Au-Al compound AuAl₂ (Fm3̄m), anti-site disordering, long-range order parameter 0.00, where 1 is ordered and 0 random; DFT (PBEsol) (remark: the lattice partly rebuilt itself on relaxing; a cell changed shape, which a film might not allow; not fully relaxed); minimum interatomic distance r_min for Au-Au pairs: 2.73 angstrom; smallest separation between any gold atom and its nearest aluminum neighbour: 2.42 angstrom; minimum interatomic distance r_min for Al-Al pairs: 2.56 angstrom
gaseous MnCp(C2Me2)(CO), name: (2-butyne)(carbonyl)(cyclopentadienyl)manganese; PBE0-D3(BJ)//ωB97X-D3(BJ) (remark: not checked against measurements; a ground state's spin is unsure); VIE: 6.45 eV; adiabatic ionization potential: 6.28 eV; adiabatic EA: 0.80 eV; negative-ion vertical detachment energy: 1.48 eV
intermediate of the gas-phase addition Ta((CH3)3CN)(N(CH3)2)3 + SiH2Cl2 → Ta(SiH2ClNC(CH3)3)(N(CH3)2)3Cl, singlet, with both the old and the new bonds; PBE0-D3(BJ)//ωB97X-D3(BJ) (remark: not checked against measurements); ΔH(298 K) relative to separated reactants: -13.7 kJ/mol
amorphous In-Ga-Zn-O (In:Ga:Zn = 5:1:6), O atom (neighbours Zn at 1.95 Å (which has 4 O), Zn at 2.07 Å (3 O), In at 2.24 Å (5 O), In at 2.30 Å (6 O); 2.66 Å from the defect) at an O vacancy with one H 2.7 Å away (charge 0; as H on metal; the missing O was bonded to 1 In and 3 Zn; the metals nearest to the vacant site are Zn at 1.9 Å, Zn at 2.0 Å, In at 2.2 Å, Zn at 2.2 Å and Zn at 3.1 Å); HSE06 on r2SCAN geometries (remark: not checked against measurements; a learned potential made the glass; it may ionize in a larger cell; this form is never the stable one in HSE06); ¹⁷O isotropic hyperfine coupling constant: -45.4 MHz; smallest-magnitude principal value of the ¹⁷O hyperfine tensor: -39.8 MHz; intermediate-magnitude principal value of the ¹⁷O hyperfine tensor: -40.1 MHz; ¹⁷O HFC tensor principal value of greatest magnitude: -56.2 MHz
amorphous InZnO_x (In/Zn = 5/1), O atom (bonded to 4 In; 1.95 Å from the defect) at interstitial H (charge +1; as a hydroxyl; nearest metals In at 2.6 Å, In at 2.8 Å, In at 2.9 Å, In at 2.9 Å and In at 3.1 Å); HSE06 on r2SCAN geometries (remark: such values missed their lab check; a learned potential made the glass); C_Q (e²qQ/h) of ¹⁷O: 1.91 MHz
Pt(MeCp)Me3 adsorbed on bare W(110), coverage 0.88 per nm², intact; rev-vdW-DF2 (remark: partly dissociated, with a bond stretched by over 18%; at best metastable, as a reacted form is lower in r2SCAN+rVV10); shortest adsorbate–surface Pt–W distance: 2.61 angstrom
α-cristobalite SiO₂(101) surface with 4.9 single silanol groups/nm², reaction O-H* + Al(NMe2)3 → O-Al(NMe2)2* + HNMe2 (first ligand exchange), 1.63 nm² cell; r2SCAN+rVV10; ΔZPE_ads (pre-reaction state): 0.03 eV; change in zero-point energy from isolated reactants to isolated products: 0.00 eV
H/Ru(0001) (1 ML, fcc hollow), N atom (in C8H22N2Si; bonded to 2 H, C and Si) of reacted SiH2(NHtBu)2 (turned into C8H23N2Si (with H from the slab, on Ru)), coverage 0.63 per nm²; PBEsol ΔSCF on r2SCAN+rVV10 geometries (remark: its lab check passed, but had no case like this; other products may be lower); N 1s binding energy (referenced to the Fermi level, calibrated to one measured line): 400.81 eV